Computed values

Crystal & Space group & System & Functional & Remark & Result \\
\hline
Gd2Mo3O12 & P-421m, No. 113 & - & MS1 & - & largest local spin magnetic moment μ_spin 6.817 μB \\
ZrNi5Si & P4/mmm, No. 123 & Pt_Ni defect (12-fold site), sublattice concentration 1/20 & DFT (PBEsol) & - & electronic DOS in a window of about ±0.4 eV centered on the Fermi energy 0.332 states/eV per atom \\
Y2Pd2Ga & P4/mbm, No. 127 & (1 0 1)-oriented surface, d_slab = 11.5 Å & PET-OMAD-S (machine-learned potential) & - & γ_surf 1.22 J m-2 \\
LiH3NI & P21, No. 4 & V_H^{0} defect (site 3 of 3), 24-atom host supercell & rVV10 & doubtful: differences from other cells or methods may come from unequal k-meshes, smearings or other settings & largest local spin magnetic moment μ_spin 0.290 μB \\
ScIn2AlO6 & C2/m, No. 12 & N_O defect (3-fold site), sublattice concentration 1/24 & TM & - & total magnetization of the cell 1.003 μB; largest local spin magnetic moment μ_spin 0.544 μB \\
Cs3RbC4O4 & Amm2, No. 38 & - & hybrid DFT (HSE06) & - & theoretical energy gap 3.47 eV \\
NbS2 & R3m & sheet, 4 layers & vdW-DF2 & - & cleavage energy 0.40 J m-2 \\
SnSi5 & Cmc21, No. 36 & V_Sn^{0} defect, 36-atom host supercell & DFT (r2SCAN) & - & mean outward relaxation of the nearest neighbours around the defect -0.271 Å; maximum host-atom displacement Δr_max 0.650 Å \\